Simulation summary

## hydroxylated m-ZrO$_2$(-111) at a bridging OH coverage of 4.5 nm⁻², surface O atom (bonded to 3 Zr, and to Hf of the adsorbate; 0.9 Å below the adsorbate-free surface's top heavy atom) beside the adsorbed product of the step O-H* + Hf(NEtMe)4 → O-Hf(NEtMe)3* + HNEtMe, surface concentration Γ = 0.75 nm⁻²
r2SCAN+rVV10 results
remark: the product may have lower forms
length of the shortest oxygen–zirconium bond: 2.20 angstrom
d$_{max}$(O–Zr): 2.35 angstrom
O–Hf bond length to the adsorbate: 2.19 angstrom

## the gas-phase protolysis ScCl3 + CH3CH(CH3)OH → Sc(CH3CH(CH3)O)Cl2 + HCl
collision-limit rate theory on CCSD(T)//ωB97X-D3(BJ) results
remark: the same calculation in ωB97M-V missed its lab check on rates; no saddle was found, and the real rate may be far lower; the pair may be trapped as a complex
log10 of an upper limit on the rate constant (cm³ molecule⁻¹ s⁻¹) at 100 °C in the high-pressure limit: -10.8
log10 of an upper limit on the rate constant (cm³ molecule⁻¹ s⁻¹) at 200 °C in the high-pressure limit: -10.7
log10 of an upper limit on the rate constant (cm³ molecule⁻¹ s⁻¹) at 300 °C in the high-pressure limit: -10.7
log10 of an upper limit on the rate constant (cm³ molecule⁻¹ s⁻¹) at 400 °C in the high-pressure limit: -10.6

## one added water molecule (whole or as two hydroxyls) in amorphous Ga-Zn oxide (Ga:Zn = 2:1), at a site beside a void where it rests at charge 0 as two hydroxyls, with O bonded to Zn at 2.03 Å, Zn at 2.10 Å, Zn at 2.11 Å, and O bonded to Ga at 1.88 Å, Zn at 2.09 Å
HSE06 (relaxed in HSE06) results
remark: a learned potential made the glass; not checked against measurements, and a related check on crystals missed; one site in one model
energy of two hydroxyls relative to the intact molecule: -0.26 eV

## ZrO$_2$ in the monoclinic P21/c structure, Ge content 3.12% of cation sites, uncompensated oxygen-vacancy content 1.56% of oxygen sites, zero stress, one Zr$_{31}$GeO$_{63}$ special quasirandom structure (SQS)
HSE06 on r2SCAN+rVV10 geometries results
remark: not checked against measurements
highest occupied state relative to that of the ferroelectric Pca2_1 phase (anion alignment): 0.09 eV
CBO with respect to the polar Pca21 phase, aligned at the anions: -0.10 eV

## interstitial H near the interface of amorphous HfO2 on amorphous In2O3, 6.8 Å into the amorphous In2O3 from interface 2, bonded to 1 O at charge +1, bonded to 2 In at charge -1, Fermi level at the VBM of amorphous In2O3, against H2 molecules
HSE06 hybrid DFT results
remark: one site in one model; not checked against measurements
defect formation energy E$_f$ for q = +1: -3.47 eV

## Sb substituting for S in free-standing monolayer 1T-HfS$_2$
dielectric-dependent range-separated hybrid r2SCAN results
remark: a further charge may be stable
most positive stable charge state: 2 e
most negative thermodynamically stable charge: -1 e

## amorphous TiO$_2$ film surface with an areal OH density of 4.1/nm², reaction O-H* + Hf(NMe2)4 → O-Hf(NMe2)3* + HNMe2 (Hf(NMe2)4 = tetrakis(dimethylamido)hafnium) at a full inhibitor layer of (dimethylamino)trimethylsilane (bound by SiMe3(NMe2) + H* → SiC3H9* + C2H7N; 3.4 per nm²), less one molecule per cell,, lateral cell area: 1.46 nm²
optB88-vdW//r2SCAN+rVV10 results
remark: not checked against measurements; one patch of a glass that a learned potential made
saddle-point energy relative to the isolated reactants: -1.11 eV
transition-state energy relative to the adsorbed state: 0.05 eV
inhibitor-induced shift in transition-state energy (inhibited minus uninhibited surface, each at its best site): 1.06 eV
reaction energy from the separated reactants to the adsorbed products: -2.29 eV
reaction energy between isolated reactants and isolated products: -1.53 eV

## bare Cu(111) surface relative to amorphous SiO$_2$ with 4.1 OH nm⁻², initial uptake of bis(cyclopentadienyl)dimethylhafnium after the inhibitor trimethoxy(propyl)silane (100 Pa; a full layer wherever it stays), precursor supplied at 10 Pa
transition-state theory on rev-vdW-DF2//r2SCAN+rVV10 (no better than guessing on published processes) results
remark: this method missed its lab check on sticking probabilities; first steps on ideal surfaces, not a film's selectivity; one patch of a glass that a learned potential made; the limits are for a further step that takes 1 s or no time; the slab has a lower form; this approach missed its lab check on selectivity; uptake on Cu(111) may be too high
lower estimate of log10 of the relative uptake rate, Cu(111) vs. SiO$_2$, at T = 150 °C: -12.9
lower estimate of log10 of the relative uptake rate, Cu(111) vs. SiO$_2$, at T = 250 °C: -11.8
lower estimate of log10 of the relative uptake rate, Cu(111) vs. SiO$_2$, at T = 350 °C: -10.4
upper limit of the common logarithm of the uptake rate on Cu(111) divided by that on SiO$_2$, 150 °C: -7.3
upper limit of the common logarithm of the uptake rate on Cu(111) divided by that on SiO$_2$, 250 °C: -7.0
upper limit of the common logarithm of the uptake rate on Cu(111) divided by that on SiO$_2$, 350 °C: -6.4